Simulation summary

LDA run on RuNi2Cu intermetallic (P4/mmm) finished: electronic DOS in a window of about ±0.2 eV centered on the Fermi energy = 1.166 states/eV per atom, average electron speed at the Fermi level = 2.500 10⁵ m/s, GH = 118.4 GPa, Hill-averaged Young's modulus = 309.0 GPa, elastic stiffness c11 = 425.2 GPa, elastic stiffness c12 = 165.2 GPa
HSE12+SOC run on MoIr5 (C2/m), (010) surface, 7.7 Å film finished: electronic DOS in a window of about ±0.2 eV centered on the Fermi energy = 0.684 states/eV per atom
HSE06 run on Pd4Au4Bi intermetallic (I4/mmm), (100) face, 8.7-Å-thick slab finished: electronic DOS in a window of about ±0.2 eV centered on the Fermi energy = 0.367 states/eV per atom
HSE06 run on Nb2IrPd intermetallic (P4/mmm), (110) face, 6.0-Å-thick slab finished: electronic DOS in a window of about ±0.2 eV centered on the Fermi energy = 0.535 states/eV per atom
r2SCAN+SOC run on TaNb11 intermetallic (Immm), (001) face, 4.9-Å-thick slab finished: electronic DOS in a window of about ±0.2 eV centered on the Fermi energy = 0.771 states/eV per atom
LDA run on Ca8Mg2Rh intermetallic (C2/m), (001) face, 6.7-Å-thick slab finished: electronic DOS in a window of about ±0.2 eV centered on the Fermi energy = 1.033 states/eV per atom
r²SCAN run on Sc5Ru4Pt intermetallic (P4/mmm), (101) face, 9.4-Å-thick slab finished: electronic DOS in a window of about ±0.2 eV centered on the Fermi energy = 0.763 states/eV per atom
GGA-PBEsol run on In2Se (Cmcm), (001) surface, 15.0 Å film finished: electronic DOS in a window of about ±0.2 eV centered on the Fermi energy = 0.222 states/eV per atom
LDA run on Nb2RhCo intermetallic (P4/mmm) finished: electronic DOS in a window of about ±0.2 eV centered on the Fermi energy = 0.935 states/eV per atom
HSE06 run on NbNiGe (Pnma), (010) surface, 5.6 Å film finished: electronic DOS in a window of about ±0.2 eV centered on the Fermi energy = 0.518 states/eV per atom
GGA-PBEsol run on AgZnGa intermetallic, (11-20) thin film, thickness ≈ 9 Å, Cu substituted for the outermost Ag (remark: doubtful) finished: electronic DOS in a window of about ±0.2 eV centered on the Fermi energy = 0.297 states/eV per atom
GGA-PBEsol run on Ni4Cu intermetallic (I4/m), (110) face, 7.8-Å-thick slab finished: electronic DOS in a window of about ±0.2 eV centered on the Fermi energy = 1.694 states/eV per atom, spin polarisation in the vicinity of the Fermi level = -76.97 %, maximum local spin moment = 0.674 μ_B
r²SCAN run on magnesium antimonide (Mg5Sb) (Cmmm), (100) face, 8.9-Å-thick slab (remark: doubtful: the k-mesh, or the interpolation on it, may be too coarse) finished: electronic DOS in a window of about ±0.2 eV centered on the Fermi energy = 0.393 states/eV per atom
GGA-PBEsol run on lanthanum bismuth antimonide (LaBi2Sb2) (Cmcm), (100) face, 6.7-Å-thick slab finished: electronic DOS in a window of about ±0.2 eV centered on the Fermi energy = 0.440 states/eV per atom
HSE06 run on titanium germanide (Ti2Ge) (P-62m), (10-10) face, 11.9-Å-thick slab finished: electronic DOS in a window of about ±0.2 eV centered on the Fermi energy = 0.516 states/eV per atom
GGA-PBEsol run on barium tin germanide (BaSn2Ge2) (I4/mmm), (100) face, 4.9-Å-thick slab finished: electronic DOS in a window of about ±0.2 eV centered on the Fermi energy = 0.518 states/eV per atom